Computed values

* alpha-Ga2O3 [R-3c], Al on Ga's site, neutral, 1e20 defects/cm³: HSE06 (partly with r²SCAN force constants) + T-matrix and Boltzmann transport (remark: the same calculation in r2SCAN missed its lab check) lattice thermal conductivity at 300 K (perpendicular to c) 13.9 W/(m K), lattice thermal conductivity at 300 K (along c) 15.3 W/(m K)
* 3C-silicon carbide [F-43m], Ti_Si center, zero net charge: DFT (PBEsol) (remark: from a small supercell, whose images affect the defect strongly) on-site force constant of Ti (in any direction) 23.7 eV/Å²